DFT results

Within DFT (LDA), a sheet of Sn2SiGeSe8 (+2.4% biaxial strain in its plane) is found to have a valence band maximum below the vacuum level of 6.0 eV.

A sheet of GeSnS₂Se₂ (at the lattice parameters of ZrSnS₂Se₂) was studied in DFT-PBEsol, where its valence band maximum below the vacuum level equals 6.2 eV.

Within HSE06@PBE, a sheet of Ge₂PBr is found to have a valence band maximum below the vacuum level of 5.8 eV.

Within revPBE+D3(BJ), a sheet of BiSb5Se3Te6 (-0.75% uniaxial strain along a shortest lattice vector) (remark: doubtful: the k-points may have missed a band edge, or a crossing of bands) is found to have a valence band maximum below the vacuum level of 4.9 eV.

Within HSE06@PBE, a sheet of Ba₃ICl₅ (at the lattice parameters of Pb₃ICl₅) (remark: doubtful) is found to have a valence band maximum below the vacuum level of 8.1 eV.

Within rev-vdW-DF2, a sheet of Sn₂Ge₂SeTe₃ (biaxial strain ε_∥ = +0.8%) (remark: doubtful) is found to have a valence band maximum below the vacuum level of 4.2 eV.

Within optB86b-vdW, a sheet of HfZrS₂Se₂ (biaxial strain ε_∥ = +2%) is found to have a valence band maximum below the vacuum level of 6.1 eV.

A sheet of ordered W₀.₅Mo₀.₅Se₂ (biaxial strain ε_∥ = +2%) was studied in DFT-PBE, where its valence band maximum below the vacuum level equals 5.3 eV.

Within HSE06@PBE, a sheet of InS (uniaxial strain of +0.75% in the sheet plane, transverse to the shortest primitive vector) is found to have a valence band maximum below the vacuum level of 6.9 eV.

Within DFT-PBEsol, a sheet of SnS2 (+1.6% uniaxial strain along a shortest lattice vector) is found to have a valence band maximum below the vacuum level of 6.8 eV.

Within HSE06+D3(BJ), a sheet of GaInSb₂Te₆ (remark: doubtful: the step to a band edge, which was taken from another method's bands, may not hold here) is found to have a valence band maximum below the vacuum level of 4.9 eV.

A sheet of SnO was studied in DFT-PBEsol, where its valence band maximum below the vacuum level equals 5.5 eV.

Within LDA+U, a sheet of NiClI (-0.5% biaxial strain in its plane) (remark: doubtful) is found to have a valence band maximum below the vacuum level of 6.1 eV.

A sheet of GeSSe was studied in HSE06@PBE (remark: doubtful), where its valence band maximum below the vacuum level equals 6.3 eV.

Within DFT-r2SCAN, a sheet of TiS₂ (at the lattice parameters of TiSe₂) is found to have a valence band maximum below the vacuum level of 6.5 eV.

Within MS2, a sheet of PtSSe (remark: doubtful) is found to have a valence band maximum below the vacuum level of 6.6 eV.

A sheet of ordered Hf₀.₅Ti₀.₅S₂ (biaxial strain ε_∥ = +1%) was studied in DFT-PBE, where its valence band maximum below the vacuum level equals 6.2 eV.

Within WC, a sheet of GeInSbTe₄ (at the lattice parameters of GeBiSbTe₄) (remark: doubtful) is found to have a valence band maximum below the vacuum level of 5.2 eV.

Within HSE06@PBE, a sheet of Bi₃SbTe₆ (+1% uniaxial strain along the shortest lattice vector) is found to have a valence band maximum below the vacuum level of 5.5 eV.

A sheet of Pt₃TeS₂Se₃ (biaxial strain ε_∥ = +2%) was studied in DFT-PBEsol, where its valence band maximum below the vacuum level equals 5.6 eV.

Within DFT-r2SCAN, a sheet of BiScSTe₂ (remark: doubtful) is found to have a valence band maximum below the vacuum level of 6.2 eV.

Within HSE06@PBE, a sheet of ordered ZrS₁.₂₅Se₀.₇₅ (biaxial strain ε_∥ = +0.8%) is found to have a valence band maximum below the vacuum level of 6.5 eV.

Within DFT-PBEsol, a sheet of MnCdCl₄ is found to have a valence band maximum below the vacuum level of 6.3 eV.

Within LAK, a sheet of ScGe₂SbS₅ (remark: doubtful) is found to have a valence band maximum below the vacuum level of 6.7 eV.